DFT results

PET-OMAD-S (machine-learned potential) predicts that tetragonal AlCuV in No. 129 has a C44 of 85.30 GPa, a Poisson's ratio νH in the Hill approximation of 0.323, a polycrystalline longitudinal sound velocity of 5.929 km s⁻¹, a S-wave velocity of the polycrystalline material of 3.030 km s⁻¹ and a Debye temperature from elastic wave velocities of 428.7 K. hybrid DFT (HSE06) predicts that tetragonal Ag2MgAsS4 in No. 82 has a density of states within about 0.4 eV of the Fermi energy of 0.292 states/eV per atom. hybrid DFT (HSE06) gives monoclinic Hg11LiSe6Te6 in No. 8 (close pair) a theoretical energy of the lowest unoccupied state relative to the highest occupied state of 0.000 eV. MACE-MPA-0 (machine-learned potential) predicts that cubic NiSbTe in No. 198 has a B0 of 75 GPa. DFT (PBEsol) predicts that a neutral Y-on-Pd antisite defect in hexagonal AlPd2Y in No. 194 (32-atom cell, from the pure elements) has a defect formation enthalpy ΔHf of 2.7 eV. DFT-LDA gives a neutral native Sb interstitial in triclinic InSb5Te9 in No. 1 (30-atom cell) a theoretical energy of the lowest unoccupied state relative to the highest occupied state of 0.000 eV. hybrid DFT (HSE06) gives Ti2CAs in P63/mmc a density of states within about 0.4 eV of the Fermi energy of 0.450 states/eV per atom, a G_VRH of 73.80 GPa, a VRH-averaged elastic modulus E of 196.2 GPa, a C11 of 236.8 GPa, a C12 of 182.1 GPa and a C13 of 137.9 GPa. DFT (PBEsol) gives monoclinic Cd2Rb2SSe2 in No. 12 an electron effective mass of 0.20 m_e.